| compound | case | functional | remark | smallest pseudocubic lattice constant [angstrom] | pseudocubic lattice parameter bpc, with apc ≤ bpc ≤ cpc [angstrom] | pseudocubic long-axis length [angstrom] |
|---|---|---|---|---|---|---|
| tetragonal (P42/nmc) HfO2 co-doped with 3.12 at.% Sc and 3.12 at.% P (cation basis) | stress-free, one quasi-random Hf30ScPO64 cell | HSE06 | not checked against measurements; the tetragonal cell is distorted, and is tetragonal only on average | 5.062 | 5.066 | 5.187 |
| polar orthorhombic (Pca21) Hf0.5Zr0.5O2 | clamped to the polar phase's (011) plane at +3% biaxial strain, in its own lowest orientation, one quasi-random Hf16Zr16O64 cell | r2SCAN+rVV10 | not checked against measurements | 5.053 | 5.096 | 5.408 |
| m-Hf0.5Zr0.5O2 in P21/c with S replacing anions on 1.56% of anion sites | stress-free, one quasi-random Hf16Zr16O63S cell | LDA | not checked against measurements | 5.070 | 5.196 | 5.196 |
| (Sc, P) co-doped monoclinic HfO2 (P21/c) with 6.25% Sc and 6.25% P on the cation sites | stress-free, one quasi-random Hf28Sc2P2O64 cell | LDA | not checked against measurements | 5.079 | 5.103 | 5.270 |
| ZrO2 + 6.25 at.% Ba (cation basis), orthorhombic Pbca, antipolar, with 3.12% of O sites empty to balance the dopant charge | clamped to the polar phase's (111) plane at 0% biaxial strain, in its own lowest orientation, one quasi-random Zr30Ba2O62 cell | r2SCAN+rVV10 | not checked against measurements | 5.033 | 5.155 | 5.314 |
| tetragonal (P42/nmc) phase of ZrO2 with cation-site Al on 3.12% of cation sites and anion-site Cl on 1.56% of anion sites | stress-free, one quasi-random Zr31AlO63Cl cell | r2SCAN | not checked against measurements | 5.102 | 5.102 | 5.251 |
| tetragonal (P42/nmc) ZrO2 co-doped with 3.12 at.% Ge and 3.12 at.% Sn (cation basis) | stress-free, one quasi-random Zr30GeSnO64 cell | r2SCAN+rVV10 | not checked against measurements | 5.077 | 5.078 | 5.211 |
| aluminum and tantalum co-doped ZrO2, antipolar orthorhombic phase (Pbca), at 6.25% and 6.25% of cation sites, respectively | clamped to the polar phase's (001) plane at 0% biaxial strain, in its own lowest orientation, one quasi-random Zr28Al2Ta2O64 cell | r2SCAN | not checked against measurements | 4.998 | 5.030 | 5.295 |
| Al-doped m-ZrO2 (P21/c), 12.5 cat% Al, with 3.12% compensating O vacancies | clamped to the polar phase's (001) plane at +2% biaxial strain, in its own lowest orientation, one quasi-random Zr28Al4O62 cell | LDA | not checked against measurements | 5.040 | 5.084 | 5.273 |
| (Ga, V) co-doped monoclinic ZrO2 (P21/c) with 9.38% Ga and 9.38% V on the cation sites | stress-free, one quasi-random Zr26Ga3V3O64 cell | LDA | not checked against measurements | 5.049 | 5.070 | 5.286 |
| HfO2 in the monoclinic P21/c phase, La substituting on 6.25% of cation sites and H on 3.12% of anion sites | stress-free, one quasi-random Hf30La2O62H2 cell | HSE06 | not checked against measurements | 5.158 | 5.205 | 5.321 |
| polar orthorhombic ZrO2 with Ti substituting for 12.5% of the cations | clamped to the polar phase's (111) plane at 0% biaxial strain, in its own lowest orientation, one quasi-random Zr28Ti4O64 cell | LDA | not checked against measurements | 4.966 | 4.996 | 5.190 |
| tetragonal HfO2 in P42/nmc with Al at 3.12% and Y at 3.12% of the cation sites and O vacancies at 1.56% of the O sites for charge neutrality | stress-free, one quasi-random Hf30AlYO63 cell | PBEsol | not checked against measurements; the tetragonal cell is distorted, and is tetragonal only on average | 5.063 | 5.075 | 5.173 |
| ZrO2 + 6.25 at.% La (cation basis), orthorhombic Pbca, antipolar, with 1.56% of O sites empty to balance the dopant charge | clamped to the polar phase's (111) plane at -2% biaxial strain, in its own lowest orientation, one quasi-random Zr30La2O63 cell | r2SCAN | not checked against measurements | 5.039 | 5.102 | 5.265 |
| antipolar orthorhombic (Pbca) Hf0.5Zr0.5O2 with Ba on 6.25% of the cation sites and compensating vacancies on 3.12% of the O sites | clamped to the polar phase's (001) plane at 0% biaxial strain, in its own lowest orientation, one quasi-random Hf15Zr15Ba2O62 cell | r2SCAN+rVV10 | not checked against measurements | 5.035 | 5.118 | 5.297 |
| antipolar orthorhombic (Pbca) ZrO2 with N on 3.12% of the anion sites and compensating vacancies on 1.56% of the O sites | clamped to the polar phase's (001) plane at -2% biaxial strain, in its own lowest orientation, Zr32O61N2 cell | LDA | not checked against measurements | 4.920 | 5.104 | 5.221 |
| t-phase Hf0.25Zr0.75O2 (P42/nmc) with 6.25% Y (cation-site basis) and 1.56% compensating O vacancies (O-site basis) | stress-free, one quasi-random Zr23Hf7Y2O63 cell | PBEsol | - | 5.078 | 5.086 | 5.157 |
| (Mg, Mo) co-doped monoclinic ZrO2 (P21/c) with 6.25% Mg and 6.25% Mo on the cation sites | stress-free, one quasi-random Zr28Mg2Mo2O64 cell | r2SCAN | not checked against measurements | 5.132 | 5.195 | 5.320 |
| HfO2 in the orthorhombic Pbcn structure with 3.12% La and 3.12% V substitution on the cation sublattice | stress-free, one quasi-random Hf30LaVO64 cell | r2SCAN | not checked against measurements | 4.920 | 5.219 | 5.741 |
| t-phase Hf0.5Zr0.5O2 (P42/nmc) with 6.25% Na (cation-site basis) and 4.69% compensating O vacancies (O-site basis) | stress-free, one quasi-random Hf15Zr15Na2O61 cell | r2SCAN | not checked against measurements; the tetragonal cell is distorted, and is tetragonal only on average; the atoms moved further after the cell was relaxed, which leaves some stress | 5.106 | 5.108 | 5.140 |
| scandium and molybdenum co-doped ZrO2, antipolar orthorhombic phase (Pbca), at 6.25% and 3.12% of cation sites, respectively | stress-free, one quasi-random Zr29Sc2MoO64 cell | LDA | not checked against measurements | 4.974 | 5.022 | 5.199 |
| antipolar HfO2 (orthorhombic, Pbca, No. 61) with site occupancies of 6.25% Al (cation) and 3.12% H (anion) | stress-free, one quasi-random Hf30Al2O62H2 cell | r2SCAN+rVV10 | not checked against measurements | 4.973 | 5.012 | 5.187 |
| tetragonal (P42/nmc) HfO2 co-doped with 3.12 at.% Ca and 6.25 at.% Ta (cation basis) | stress-free, one quasi-random Hf29Ta2CaO64 cell | r2SCAN+rVV10 | not checked against measurements; the tetragonal cell is distorted, and is tetragonal only on average | 5.077 | 5.082 | 5.132 |
| HfO2 + 12.5 at.% Y (cation basis), orthorhombic Pbca, antipolar, with 3.12% of O sites empty to balance the dopant charge | clamped to the polar phase's (001) plane at 0% biaxial strain, in its own lowest orientation, one quasi-random Hf28Y4O62 cell | PBEsol | not checked against measurements | 5.055 | 5.100 | 5.239 |
| tetragonal (P42/nmc) HfO2 with Mg on 3.12% of the cation sites and Ta on 6.25% of the cation sites | stress-free, one quasi-random Hf29Ta2MgO64 cell | PBEsol | not checked against measurements | 5.041 | 5.048 | 5.173 |
| HfO2 + 12.5 at.% Al (cation basis), orthorhombic Pbca, antipolar, with 3.12% of O sites empty to balance the dopant charge | clamped to the polar phase's (001) plane at -2% biaxial strain, in its own lowest orientation, one quasi-random Hf28Al4O62 cell | r2SCAN+rVV10 | not checked against measurements | 4.874 | 5.055 | 5.143 |
| monoclinic (P21/c) Hf0.5Zr0.5O2 with Mg on 3.12% of the cation sites, compensating vacancies on 1.56% of the O sites and uncompensated vacancies on 1.56% of the O sites | stress-free, one quasi-random Zr16Hf15MgO62 cell | LDA | not checked against measurements | 5.069 | 5.149 | 5.224 |
| polar orthorhombic (Pca21) ZrO2 with Nd on 6.25% of the cation sites and compensating vacancies on 1.56% of the O sites | clamped to the polar phase's (111) plane at +2% biaxial strain, in its own lowest orientation, one quasi-random Zr30Nd2O63 cell | r2SCAN+rVV10 | not checked against measurements | 5.126 | 5.153 | 5.335 |
| non-polar orthorhombic (Pbcn) HfO2 with Y on 6.25% of the cation sites and compensating vacancies on 1.56% of the O sites | clamped to the polar phase's (001) plane at -2% biaxial strain, in its own lowest orientation, one quasi-random Hf30Y2O63 cell | PBEsol | not checked against measurements | 4.932 | 5.136 | 5.696 |
| monoclinic (P21/c) HfO2 with Sc on 3.12% of the cation sites and V on 3.12% of the cation sites | stress-free, one quasi-random Hf30ScVO64 cell | r2SCAN+rVV10 | not checked against measurements | 5.079 | 5.170 | 5.257 |
| S-substituted tetragonal HfO2 (P42/nmc) with S on 1.56% of the anion sites | stress-free, Hf32O63S cell | r2SCAN+rVV10 | not checked against measurements; the tetragonal cell is distorted, and is tetragonal only on average | 5.083 | 5.092 | 5.239 |
| polar orthorhombic (Pca21) HfO2 with La on 12.5% of the cation sites and compensating vacancies on 3.12% of the O sites | clamped to the polar phase's (001) plane at +2% biaxial strain, in its own lowest orientation, one quasi-random Hf28La4O62 cell | LDA | not checked against measurements | 4.994 | 5.150 | 5.315 |